First-principles data

With GGA-PBEsol, we obtain for a neutral Pt vacancy in Fe2PtNi (I4/mmm) (32-atom cell) a density of states N(E) averaged over approximately EF ± 0.4 eV of 0.888 states/eV per atom, a spin polarisation in the vicinity of the Fermi level of -30.15 % and a highest spin magnetic moment among all atomic sites of 2.759 μ_B.
Calculations on hexagonal Zr5CuSb3 (No. 193) with GGA-PBEsol yield a density of states N(E) averaged over approximately EF ± 0.4 eV of 0.594 states/eV per atom.